First-principles data

Q: What does r²SCAN+SOC give for C12OBr10 (space group P-1, triclinic)?
A: The r2SCAN gap with the coupling is 2.61 eV.

Task: estimate the DFT (r2SCAN) result for Sc5Co4Au (space group P4/mmm, tetragonal).
Answer: nearest neighbours (Sc–Co) 2.69 Å and nearest neighbours (Sc–Au) 2.93 Å

Task: estimate the r²SCAN+rVV10 result for K2SnSbH (space group P2_1/m, monoclinic).
Answer: mean electron effective mass 0.20 electron masses

Task: estimate the r²SCAN+U result for RbCrW2O8 (space group P-3m1, trigonal).
Answer: electron density of states mass 4.6 m_e, effective density of conduction states at 300 K 2.5e+20 per cm³, distance to the next conduction band of its spin 0.00 eV, hole mass 5.1 m_e, hole density of states mass 10 m_e and effective density of valence states at 300 K 7.9e+20 per cm³

Q: What does r²SCAN+rVV10 give for Pu2I2Cl3 (space group C2/m, monoclinic)?
A: The mean electron effective mass is 21.00 electron masses.

Q: What does r²SCAN+SOC give for PdTeO3 (space group C2/m)?
A: The r2SCAN gap with the coupling is 1.25 eV.

Task: estimate the DFT (r2SCAN) result for Ag9Au2Zn (space group P4/mmm, tetragonal).
Answer: shear modulus 28.8 GPa, Young's modulus 79.4 GPa, Poisson ratio 0.38, density 11.6 g/cm³, hydrostatic bulk modulus 111 GPa and universal anisotropy index 1.5

Q: What does DFT (r2SCAN) give for Lu2TiO5 (space group C2/c, monoclinic)?
A: The electrons per atom (filled shells, Lu 5d) is 1.2, the band centre from the valence band top (filled shells, Lu 5d) is -2.66 eV, the electrons per atom (filled shells, Lu 4f) is 14, the band centre from the valence band top (filled shells, Lu 4f) is -1.62 eV, the electrons per atom (filled shells, Ti 3d) is 1.9 and the band centre from the valence band top (filled shells, Ti 3d) is -3.10 eV.

Task: estimate the DFT (r2SCAN) result for Ca4Pd3 (space group R-3m, rhombohedral).
Answer: bulk modulus 46 GPa

Task: estimate the DFT (r2SCAN) result for RbTe2O6 (space group Fd-3m, cubic).
Answer: electrons per atom (filled shells, Rb 4p) 6.0, band centre from the Fermi level (filled shells, Rb 4p) -11.32 eV, electrons per atom (filled shells, Te 5s) 0.9, band centre from the Fermi level (filled shells, Te 5s) -10.97 eV, electrons per atom (filled shells, Te 5p) 1.3 and band centre from the Fermi level (filled shells, Te 5p) -8.06 eV

Q: What does r²SCAN+rVV10 give for C10H16CaCuO10 (space group P-1, triclinic)?
A: The quadrupole coupling size (Cu) is 23.5 MHz and the highest NQR line (Cu) is 11.9 MHz.

Task: estimate the DFT (r2SCAN) result for K2TeOF4 (space group Cmcm, orthorhombic).
Answer: field gradient Vzz (F) 8.79 ×10²¹ V/m² and field gradient's asymmetry (F) 0.37